Calculated properties

LDA run on Au₆AsPS₆ (R3, #146) (remark: doubtful: it includes the strain energy of another functional's geometry) finished: mixing enthalpy with respect to R3c Au₃PS₃ and R3c Au₃AsS₃ = 1.026 meV atom⁻¹
GGA-PBE run on (112̄0) CoFe surface (R3̄m, #166), 5.1 Å film finished: surface energy = 2.33 J m⁻²
r²SCAN run on HfTaZr₂Fe₈ (P3m1, #156) (remark: doubtful: it includes the strain energy of another functional's geometry) finished: E_form = -0.12 eV atom⁻¹
AM05 run on TaTi₃Si₄ (Pmmm, #47) finished: theoretical Eg = 0.00 eV